We ran HSE06 hybrid DFT on the SrSiAs2(110) surface (I-42d) (d_slab = 12.6 Å) and found that its theoretical band gap is 1.61 eV. When the MoBaF6(11-20) surface (R-3m) (d_slab = 3.7 Å) is calculated with BEEF-vdW (remark: doubtful: it includes the strain energy of another functional's geometry), the surface energy is 0.23 J/m². When the anti-CdCl2-type Cs2O(11-20) surface (d_slab = 12.4 Å) is calculated with DFT (PBEsol), the ionization potential is 2.18 eV. When the ZnIrSr2(11-20) surface (R3m) (d_slab = 6.5 Å) is calculated with DFT (PBEsol), the density of states within about 0.2 eV of the Fermi level is 0.714 states/eV per atom.